Simulation summary

Cd2SeO5 (space group C2/c, no. 15) by DFT (r2SCAN) → net moment 0.00 μB per atom
stannite InZn2CuS4 by r²SCAN+rVV10 → elongation of the equilibrium shape 1.06, flatness of the equilibrium shape 1, share of the equilibrium shape on its main form of face 54 %, mean surface energy of the equilibrium shape 0.71 J/m², formation energy of a 5 nm particle -0.683 eV per atom, sphericity of the equilibrium shape 0.93